Computed values

* H-covered Si(001)-2×1, reaction SiCl2(g) + H* → SiHCl2* (insertion in a surface bond) at a surface Si atom, 2.36 nm² cell: rev-vdW-DF2//r²SCAN+rVV10 (remark: not checked against measurements) activation energy from the adsorbed state 0.65 eV, ΔE‡ measured from the infinitely separated reactants 0.09 eV, Ea,rev 1.83 eV, energetic span of the reaction path (largest rise from any state to a later one) 0.65 eV
* α-cristobalite SiO2(101) with 4.9 F per nm², etch step (*O)3SiF + CF3(g) → (*O)2SiF• + *OCF3 (CF3• breaking the Si-O back bond, from the O side), 1.63 nm² cell: rev-vdW-DF2//r²SCAN+rVV10 (remark: r2SCAN+rVV10 missed its lab check on barriers; semilocal DFT tends to lower or remove radicals' barriers) activation energy from the adsorbed state 3.01 eV, relative energy of the transition state, with the separated reactants as zero 2.86 eV, effective barrier, defined as the largest rise from any state to a later state 3.01 eV